DFT results

Ba3ZrTi2O9 (space group Pmm2, No. 25), under biaxial strain of +3% in the (010) plane, other dimensions fixed; rigid-ion Morse (force field) (remark: doubtful); E(ε) − E(0) 26.21 meV per atom; average in-plane normal stress (+ tensile, − compressive) 9.259 GPa